r²SCAN+rVV10 gives a surface Ti atom (bonded to 9 Ti, and to F, O and 2 C of the adsorbate; 0.1 Å above the adsorbate-free surface's top heavy atom) beside reacted hexafluoroacetylacetone (enol) (split into C5HF4O2 (on Ti), 2 × F (on Ti) and H (on Ti)) on bare Ti(0001) slab (surface coverage 0.84 nm⁻²) (remark: other products may be lower) a min. Ti-Ti bond distance of 2.81 angstrom, a longest Ti–Ti bond length of 2.99 angstrom, a Ti–F bond length to the adsorbate of 2.16 angstrom, a Ti–O bond length to the adsorbate of 2.17 angstrom, a d_min(Ti_surf–C_ads) of 2.42 angstrom and a max. Ti-C bond length (substrate-adsorbate) of 2.46 angstrom.